Simulation summary

Compound	System	Method	Remark	Result
Si(100)-(2×1), with one H on each dimer atom	etch step (*Si)2(*SiH)Si• + C2F6(g) → (*Si)2(*SiH)SiF + CF3(CF2)(g) (the dangling bond taking F from C2F6), 1.18 nm² cell	r2SCAN+rVV10	its k-points omit Γ, so the gap may be too wide	calculated gap between the highest occupied and lowest unoccupied levels of the thin slab before reaction, including surface states 1.12 eV; calculated energy gap Eg of the thin slab with its surface states at the transition state 0.76 eV; calculated thin-slab band gap including surface states after the reaction step and removal of any gaseous product 1.65 eV
SiO2(101) (α-cristobalite, 4.9 single silanols/nm²)	reaction O-SiH3* + tBuOH → O-SiH2(OtBu)* + H2 (co-reactant's ligand exchange; following O-H* + SiH3(NiPr2) → O-SiH3* + HNiPr2; the grafted Si is bonded to one O of the surface), 1.63 nm² cell	HSE06-D3(BJ)//r2SCAN+rVV10	-	calculated gap between the highest occupied and lowest unoccupied levels of the unreacted thin slab (surface states included) 7.51 eV; position of the slab's highest filled level on the vacuum scale prior to the reaction step -8.86 eV; slab ε_LUMO referenced to the vacuum level (before reaction) -1.35 eV; calculated band gap Eg of the thin slab with surface states at the transition-state geometry 5.84 eV; calculated thin-slab band gap including surface states after the reaction and removal of any gaseous product 6.90 eV; vacuum-aligned highest occupied eigenvalue of the slab in the final state without any gas-phase product -7.84 eV
β-Si3N4(0001) with 6.0 NH2 and 6.0 NH per nm²	reaction N-H* + Al(NMe2)3 → N-Al(NMe2)2* + HNMe2 (first ligand exchange), 1.50 nm² cell	HSE06-D3(BJ)//r2SCAN+rVV10	-	calculated gap between the highest occupied and lowest unoccupied levels of the unreacted thin slab (surface states included) 4.14 eV; position of the slab's highest filled level on the vacuum scale prior to the reaction step -4.86 eV; slab ε_LUMO referenced to the vacuum level (before reaction) -0.72 eV; calculated band gap Eg of the thin slab with surface states at the transition-state geometry 4.14 eV; calculated thin-slab band gap including surface states after the reaction and removal of any gaseous product 4.22 eV; vacuum-aligned highest occupied eigenvalue of the slab in the final state without any gas-phase product -5.02 eV
H-passivated Si(001)-2×1	reaction GeCl4(g) + H* → GeCl3* + HCl(g) (exchange with a surface group; the two bonds swap partners) at a surface Ge atom next to Ge, 2.36 nm² cell	HSE06-D3(BJ)//r2SCAN+rVV10	its k-points omit Γ, so the gap may be too wide	calculated gap between the highest occupied and lowest unoccupied levels of the unreacted thin slab (surface states included) 2.42 eV; position of the slab's highest filled level on the vacuum scale prior to the reaction step -5.62 eV; slab ε_LUMO referenced to the vacuum level (before reaction) -3.20 eV; calculated thin-slab band gap including surface states after the reaction and removal of any gaseous product 2.42 eV; vacuum-aligned highest occupied eigenvalue of the slab in the final state without any gas-phase product -5.97 eV; post-reaction slab LUMO (vs. vacuum, any volatile product removed) -3.55 eV